DFT results

Ba2TlNbO6 in R-3, +1.6% uniaxial strain along [0001], other dimensions held
functional: DFT (LDA)
mean electron effective mass: 0.34 electron masses

CoC4N2H4Br2 in Cmmm
functional: rVV10
remark: doubtful: the gap is so narrow that the bands may be inverted
mean electron effective mass: 2.35 electron masses

Al2TeO6 in P-31m
functional: DFT (LDA)
mean electron effective mass: 0.34 electron masses

hexagonal La2O3 in P-3m1
functional: DFT-r2SCAN
mean electron effective mass: 1.30 electron masses